## La2IrPdCu (space group P4/nmm)
r2SCAN results
ħω_p: 3.26 eV
Fermi-surface rms average of vF: 5.25 ×10⁵ m/s
λ × ρ0: 26.0 ×10⁻¹⁶ Ω m²
minimum unscreened plasma frequency: 1.79 eV
largest principal plasma frequency: 3.79 eV
ρ0λ along the best axis: 19.7 ×10⁻¹⁶ Ω m²

## Y8SiTe4Se3 (space group R-3m)
r²SCAN+rVV10 results
ħω_p: 3.13 eV
Fermi-surface rms average of vF: 5.20 ×10⁵ m/s
λ × ρ0: 27.7 ×10⁻¹⁶ Ω m²
minimum unscreened plasma frequency: 2.40 eV
largest principal plasma frequency: 3.44 eV
ρ0λ along the best axis: 23.3 ×10⁻¹⁶ Ω m²